According to SevenNet-l3i5 (machine-learned potential), Fe6CoPt in P4/mmm has a heat of formation of -0.17 eV atom⁻¹.
According to PBE, Y3GaC in Pm-3m has a heat of formation of -0.53 eV atom⁻¹.
According to LAK, NaLaHf₂O₆ in P4/mmm, no. 123 (remark: doubtful: it includes the strain energy of another functional's geometry) has a heat of formation of -3.63 eV atom⁻¹.
According to MACE-MPA-0 (machine-learned potential), Co₂Ga in Cmmm, no. 65 has a heat of formation of 0.01 eV atom⁻¹.